{"formula": "H2 adsorbed on Ru(0001) precovered with 2.9 tmm per nm²", "case": "1.02 nm² cell, tmm: trimethylenemethane", "xc": "rev-vdW-DF2", "remark": "an adsorbed state may be short-lived", "shortest bond from adsorbate H to surface Ru [Å]": 1.72, "H-H bond length within the adsorbate [Å]": 0.93}